{"formula": "Ru(0001) (clean surface)", "case": "reaction Ru(EtCp)2 → C14H17Ru* + H* (by C-H scission; Ru(EtCp)2 = bis(ethylcyclopentadienyl)ruthenium) at a full inhibitor layer of (diethylamino)trimethylsilane (bound by SiMe3(NEt2) → SiC7H18N* + ½ H2; 1.9 per nm²), 1.57 nm² cell", "xc": "r2SCAN+rVV10", "remark": "not checked against measurements; the inhibitors move aside, over an unknown barrier", "ΔE‡ relative to the separated reactants [eV]": 0.45, "barrier height measured from the adsorbed state [eV]": 1.11, "inhibitor-induced shift in transition-state energy (inhibited minus uninhibited surface, each at its best site) [eV]": 2.74, "ΔEr for forming the adsorbed products from the non-interacting reactants [eV]": -0.42}
{"formula": "bare TiN(100)", "case": "reaction Ru(EtCp)2 → C14H17Ru* + H* (by C-H scission, on the surface's metal atoms; Ru(EtCp)2 = bis(ethylcyclopentadienyl)ruthenium) at a full inhibitor layer of benzaldehyde (bound by benzaldehyde → benzaldehyde*; 2.2 per nm²), 1.78 nm² cell, gas at 10 Pa", "xc": "transition-state theory on r2SCAN+rVV10", "remark": "not checked against measurements; from a constrained structure, not a true saddle; with estimated vibrations", "activation energy of the reaction from the adsorbed state, from the local Arrhenius slope at 250 °C [eV]": 1.75, "log10 of the forward prefactor in s⁻¹ at 250 °C, with the adsorbed state as the initial state": 13.5, "log10[k(250 °C)/s⁻¹] for the adsorbed precursor state reacting": -3.3, "base-10 logarithm of the reactive sticking coefficient, 250 °C": -14.2}
{"formula": "Cu(111) (clean surface)", "case": "bis(ethylcyclopentadienyl)ruthenium adsorbed on a full inhibitor layer of octylphosphonic acid (bound by OctPO3H2 → PC8H18O3* + ½ H2; 5.4 per nm²), less one molecule per cell,, 1.48 nm² cell, gas at 10 Pa", "xc": "transition-state theory on rev-vdW-DF2//r2SCAN+rVV10", "remark": "not checked against measurements; the reference layer relaxed to a lower form; with estimated vibrations", "log10(θ) at adsorption-desorption equilibrium for the intact molecule, 250 °C, reactions ignored": -11.1}
{"formula": "amorphous HfO2 surface with an OH density of 6.7 nm⁻²", "case": "reaction [C6H5N]H* + ZnEt2 → [C6H5N]ZnEt* + C2H6 (ZnEt2 = diethylzinc) at a full inhibitor layer of aniline (bound by aniline + OH* → C6H6N* + H2O; 4.2 per nm²), 1.19 nm² cell", "xc": "optB88-vdW//r2SCAN+rVV10", "remark": "not checked against measurements; one patch of a glass that a learned potential made", "ΔE‡ relative to the separated reactants [eV]": 1.09, "barrier height measured from the adsorbed state [eV]": 1.77, "ΔEr for forming the adsorbed products from the non-interacting reactants [eV]": -0.48, "overall reaction energy, separated reactants to separated products [eV]": -0.38}
{"formula": "amorphous WO3 with 4.1 OH/nm² (model of the native oxide on W)", "case": "MoCl5 adsorbed on a full inhibitor layer of trimethoxy(propyl)silane (bound by Si(nPr)(OMe)3 + H* → SiC5H13O2* + CH4O; 2.0 per nm²), less one molecule per cell,, 1.46 nm² cell", "xc": "r2SCAN+rVV10", "remark": "not checked against measurements; one patch of a glass that a learned potential made", "molecular adsorption energy (negative if bound) [eV]": -0.95}
{"formula": "2×1 reconstruction of the Si0.5Ge0.5 (100) surface terminated with one hydrogen per dimerized atom", "case": "reaction Ge-H* + MoO2Cl2 → Ge-(MoO2Cl2·H)*, 1.22 nm² cell", "xc": "HSE06-D3(BJ)//r2SCAN+rVV10", "remark": "r2SCAN+rVV10 missed its lab check on barriers; one random arrangement of the alloy", "barrier height measured from the adsorbed state [eV]": 1.00, "ΔE‡ relative to the separated reactants [eV]": 0.34}
{"formula": "amorphous SiO2 surface with an OH density of 4.1 nm⁻²", "case": "reaction O-[C4H12NSi]* + Mo(NMe2)4 → O-Mo(NMe2)3* + [C4H12NSi]NMe2 (Mo(NMe2)4 = tetrakis(dimethylamido)molybdenum) at a full inhibitor layer of bis(dimethylamino)dimethylsilane (bound by SiMe2(NMe2)2 + H* → SiC4H12N* + C2H7N; 2.1 per nm²), 1.45 nm² cell, gas at 10 Pa", "xc": "transition-state theory on rev-vdW-DF2//r2SCAN+rVV10", "remark": "not checked against measurements; from a constrained structure, not a true saddle; one patch of a glass that a learned potential made; the slab has a lower form; with estimated vibrations", "log10[k(250 °C)/s⁻¹] for the adsorbed precursor state reacting": -19.4}
{"formula": "bare W(110)", "case": "reaction AlCl3 → AlCl3* (between the inhibitors) at a full inhibitor layer of butanethiol (bound by BuSH → C4H9S* + ½ H2; 6.1 per nm²), less one molecule per cell,, 1.48 nm² cell, gas at 10 Pa", "xc": "transition-state theory on optB88-vdW//r2SCAN+rVV10", "remark": "not checked against measurements; from a constrained structure, not a true saddle; the inhibitors move aside, over an unknown barrier; the reference layer relaxed to a lower form; the top may be a constrained point on the way into the layer; with estimated vibrations", "log10[k(250 °C)/s⁻¹] for the adsorbed precursor state reacting": 3.8}